First-principles data

r²SCAN predicts that a gold-on-rhodium substitution in tetragonal calcium rhodium phosphide CaRh₂P₂ (space group I4/mmm) (1 of 10 replaced) has a substitutional energy of 1.96 eV.
GGA-PBEsol gives an antimony-on-zinc substitution (next to 1 Se and 3 Te) in trigonal ordered ZnSe₀.₅Te₀.₅ (space group P3m1) (1 of 18 replaced) (remark: doubtful) a substitutional energy of 2.76 eV.
mBEEF gives Ca substituting for Ti in TiCr2 (space group Fd-3m) (1 in 8) a substitutional energy of 4.51 eV.
HSE predicts that Sn substituting for Ga in Y4Cu2ZnGa (space group R-3m) (1 in 4) has a substitutional energy of -0.38 eV.